DFT results

We ran PBEsol on B incorporated on the C sublattice (B_{C}) in MoTaCN (P6̄m2) (12.5% B doping) and found that its D(E) averaged from about 0.4 eV below to about 0.4 eV above E_F is 0.436 states/eV per atom.
When Cu incorporated on the Fe sublattice (Cu_{Fe}) in Al₉Fe₂Ba (P6/mmm) (25% Cu doping) is calculated with LDA, the D(E) averaged from about 0.4 eV below to about 0.4 eV above E_F is 0.322 states/eV per atom.
When P incorporated on the Si sublattice (P_{Si}) (site 4 of 7) in SnSi₇C₆Ge₂ (Pm) (1 in every 14 substituted) is calculated with PBEsol, the D(E) averaged from about 0.4 eV below to about 0.4 eV above E_F is 0.133 states/eV per atom.
We ran PBE on GaIn₅As₂N₄ (Cm) and found that its D(E) averaged from about 0.4 eV below to about 0.4 eV above E_F is 0.065 states/eV per atom and its ΔE_mix vs. Cm In₅GaAs₆ and Cm In₅GaN₆ is 116.0 meV atom⁻¹.
We ran r2SCAN+rVV10 on Ge incorporated on the Ga sublattice (Ge_{Ga}) in GaIn₂Te₂Se (P3m1) (1 in every 4 substituted) and found that its D(E) averaged from about 0.4 eV below to about 0.4 eV above E_F is 0.391 states/eV per atom.
We ran PBEsol on Sb substituting for Te in In2CTe (R3m) (1 in 7) and found that its D(E) averaged from about 0.4 eV below to about 0.4 eV above E_F is 0.131 states/eV per atom.
We ran PBEsol on Mg incorporated on the Mn sublattice (Mg_{Mn}) in Heusler SnMnNi₂ (12.5% Mg doping) and found that its D(E) averaged from about 0.4 eV below to about 0.4 eV above E_F is 0.617 states/eV per atom, its near-E_F spin polarization is -22.65 %, its total spin magnetic moment of the cell is 27.89 μ_B and its highest spin moment of any atom is 3.472 μ_B.
We ran PBEsol on a neutral vacancy on the Ti sublattice (V_{Ti}) (site 1 of 3) in Ti₃ZrSi₃Ge (Pm) (cell size N_atoms = 32) and found that its D(E) averaged from about 0.4 eV below to about 0.4 eV above E_F is 0.474 states/eV per atom.
We ran SCAN on SnSiGe₂ (R3m) and found that its D(E) averaged from about 0.4 eV below to about 0.4 eV above E_F is 0.056 states/eV per atom.
We ran r2SCAN+D3(BJ) on Nb incorporated on the W sublattice (Nb_{W}) (next to 1 As, 5 I and 2 W) in WAsI (Pm) (25% Nb doping) and found that its D(E) averaged from about 0.4 eV below to about 0.4 eV above E_F is 0.402 states/eV per atom.
We ran PW91 on a 2D slab of VSSe and found that its D(E) averaged from about 0.4 eV below to about 0.4 eV above E_F is 0.607 states/eV per atom, its near-E_F spin polarization is 9.03 % and its highest spin moment of any atom is 0.628 μ_B.
We ran r²SCAN on Ta substituting for Nb in Nb2CS2 (R-3m) (25% Ta) and found that its D(E) averaged from about 0.4 eV below to about 0.4 eV above E_F is 0.267 states/eV per atom.